An O atom (bonded to 3 In and 1 Zn at 2.10 to 2.27 Å) in amorphous InGaZnO4 cooled from the melt at 270 K/ps (pristine, quenched model 1) was studied in HSE06 on r2SCAN geometries (remark: such values missed their lab check; a learned potential made the glass), where its ¹⁷O quadrupole coupling C_Q (eQV_zz/h) equals -3.46 MHz.